G0W0 with spin-orbit coupling predicts that AlIn2N3 in Cmc2_1 has a calculated band gap of 2.2 eV.
HSE06 gives LaNiO3 in P21/m a calculated band gap of 2.5 eV. Measurements on LaNiO3 (phase not stated) find a band gap of 0 eV (metallic, no gap).
r2SCAN+rVV10 gives Ag3CsI4 in C2/m a calculated band gap of 2.2 eV.
r2SCAN+rVV10 predicts that Sr6RbN12 in I4/mmm has a calculated band gap of 0.0 eV.
HSE06 gives NaSr2S2O9H in P3_121 a calculated band gap of 6.7 eV.
HSE06 gives Mn8Sr5Ba4GeO27 in R-3m a calculated band gap of 3.6 eV.
HSE06 predicts that Ba3Li2B12Se3 in P-4m2 has a calculated band gap of 0.8 eV.
GW (G0W0@r2SCAN) predicts that RuTeS in P2_13 (start: r²SCAN) has a calculated band gap of 0.8 eV.
HSE06 predicts that BaSr16Bi7Sc7WO48 in P-1 has a calculated band gap of 3.5 eV.
DD-r2SCANH with spin-orbit coupling gives ordered Ge0.0625Si0.9375C in Pmm2 a calculated band gap of 2.5 eV.
DD-RSH-CAM with spin-orbit coupling predicts that Be2AsN3 in Cmc21 has a calculated band gap of 5.8 eV.
HSE06 predicts that Mg8GdSr6BaO16 in Pm has a calculated band gap of 0.3 eV.
HSE06 predicts that arsenolite (As4O6) in Fd-3m has a calculated band gap of 5.4 eV. Experiment gives As4O6 (Fd-3m) a band gap of 4.0 eV (senarmontite type).
HSE06 predicts that CaTe2O7 in Imma has a calculated band gap of 2.5 eV.
DD-RSH-CAM with spin-orbit coupling gives Tl2CS3 in C2/c a calculated band gap of 2.3 eV.
HSE06 predicts that Ga2Cs3SiAsTe5 in P-1 has a calculated band gap of 1.6 eV.
r2SCAN predicts that Mg6Zr2C in R-3m has a calculated band gap of 0.0 eV.
HSE06 gives Bi3YO6 in P2_1 a calculated band gap of 3.2 eV.
HSE06 gives LiReO2F4 in P-421m a calculated band gap of 5.0 eV.
HSE06 predicts that Zr2VCo2IrGeBi2 in Imm2 has a calculated band gap of 1.3 eV.
HSE06+D3 gives Bi2SeS2 in R-3m a calculated band gap of 1.2 eV.
HSE06 gives Pd11YLaCa11F72 in P1 a calculated band gap of 4.3 eV.
r2SCAN+rVV10 gives TaGaCs2Se4S in C2/m a calculated band gap of 1.8 eV.
r2SCAN predicts that Hf5C3Bi2 in I4/mmm has a calculated band gap of 0.0 eV.